Simulation summary

Crystal & Case & Method & Remark & Energy of the activated complex relative to the reactant in the gas phase [eV] \\
\hline
NH₃* → NH₂* + H* on EtCp-precovered Ru(101̄5) (1.8 EtCp/nm²) & slab cell with a surface area of 1.69 nm² & optB88-vdW//rev-vdW-DF2 & the same calculation in rev-vdW-DF2 missed its lab check on clean surfaces' barriers; any barrier to entering the layer is left out & -0.06 \\
loss of one Cl atom from adsorbed MoOCl₄ to the Mo(321) surface, leaving MoOCl₃* and Cl*, at a CH₃ precoverage of 7.2 per nm² & slab cell with a surface area of 1.11 nm² & RPBE//rev-vdW-DF2 & the saddle has no imaginary mode on a rigid slab; the layer rearranges into a higher form than its reference, and a lower one may exist; the search may have missed a lower arrangement of the layer; any barrier to entering the layer is left out & 0.51 \\
the reaction Rh(EtCp)(chd)* → Rh(chd)* + (EtCp)* on Rh(211) precovered with 11.2 H per nm² & 1.78 nm² cell, chd: 1,3-cyclohexadiene & RPBE//rev-vdW-DF2 & the saddle has no imaginary mode on a rigid slab; an earlier saddle may be higher & 0.69 \\
HCOOH* → COOH* + H* on Ir(211) already carrying 12.8 × 10¹⁴ F adatoms/cm² & slab cell with a surface area of 1.09 nm² & rev-vdW-DF2 & this method missed its lab check on clean surfaces' barriers; the layer rearranges into a higher form than its reference, and a lower one may exist; any barrier to entering the layer is left out & 0.24 \\